We ran r²SCAN+rVV10 on Ba4As4Se11 (Pnnm) and found that its magnetic moment is 0.00 μB per atom.

When Fe5Al6 (I4/mmm) is calculated with DFT-r2SCAN, the RMS Fermi velocity vF,rms is 3.50 10⁵ m/s, the a-axis plasma frequency is 3.70 eV, the ωp (E ∥ b) is 3.70 eV and the ωp (E ∥ c) is 0.67 eV.

We ran DFT-r2SCAN on Cu2GaAlSe2S2 (C2) and found that its computed energy band gap is 1.34 eV.

When MgBe2Te3 (Cc) (atoms: as cut) is calculated with G0W0@r²SCAN, the bandgap calculated with G0W0 is 3.34 eV.

When the (100) surface plane of Sc4GeSe3 (I4/mmm) is calculated with DFT-r2SCAN, the vacuum work function is 3.23 eV.

We ran DFT-r2SCAN on Tm3Mg2Al (P-3m1) (remark: 4f moments left out) and found that its magnetic moment is 0.00 μB per atom.

When the (11-1) surface plane of Ni3Pt7 (C2/m) is calculated with DFT-r2SCAN, the surface energy γ is 2.01 J m-2.

When ThCo2Ge2 (I4/mmm) is calculated with DFT-r2SCAN, the elongation of the equilibrium crystal shape is 1, the flatness of the crystal's equilibrium form is 1.456, the Wulff area fraction of the main facet family is 51 %, the mean specific surface energy of the Wulff polyhedron is 1.49 J m-2, the energy of formation of a 5 nm nanocrystal is -0.362 eV per atom and the sphericity (Wulff construction) is 0.92.

When orthorhombic Lu2Mo3O12 is calculated with DFT-r2SCAN, the theoretical density is 4.06 g/cc, the ΔE vs. competing phases is -17 meV atom⁻¹ and the crystal binding energy relative to isolated atoms is 6.21 eV per atom.

When the (111) surface of PtSi2 (Fm-3m) is calculated with DFT-r2SCAN, the vacuum work function is 4.46 eV.

We ran r²SCAN+rVV10 on Mg2HgTe3 (Imm2) and found that its magnetic moment is 0.00 μB per atom.

We ran DFT-r2SCAN on CrSb2S4Br (C2/m) and found that its formation enthalpy is -0.59 eV per atom.